In vacancy near the interface of Al2O3 on cation-terminated In0.5Ga0.5As(001), 9.3 Å into the In0.5Ga0.5As from interface 2, the lower cation-terminated (001) face of In0.5Ga0.5As against Al2O3, at a site bonded to 4 As by TASK (remark: one site in one model; the same calculation in HSE06 missed its lab check) → thermodynamic charge transition level ε(-2/-3) referenced to the In0.5Ga0.5As valence band maximum 0.61 eV